## PrSF(100) (space group #129), 5.8 Å film
HSEsol results
remark: doubtful
valence band maximum below the vacuum level: 5.81 eV

## CuCsF3(100) (space group #127), 9.7 Å film
HSE results
remark: doubtful: this k-mesh is coarse for a metal
valence band maximum below the vacuum level: 7.99 eV

## ordered InAs0.2Sb0.8(100) (space group #82), 15.2 Å film
r2SCAN+D4 results
valence band maximum below the vacuum level: 4.47 eV

## LaTlSSe (space group R3m), (11-20) surface, 6.4 Å film
GGA-PBEsol results
valence band maximum below the vacuum level: 4.12 eV

## CrLiRb2Br6(10-10) (space group #164), 6.3 Å film
MS1 results
valence band maximum below the vacuum level: 5.96 eV

## B2CS(110) (space group #122), 5.8 Å film
LDA results
valence band maximum below the vacuum level: 5.47 eV

## ScGe2Sb3Te8 (space group #8), 2D slab, 1 layer
rVV10 results
remark: doubtful
valence band maximum below the vacuum level: 4.76 eV

## Al2BP2As(100) (space group #119), 3.6 Å film
r2SCAN+D4+SOC results
valence band maximum below the vacuum level: 5.30 eV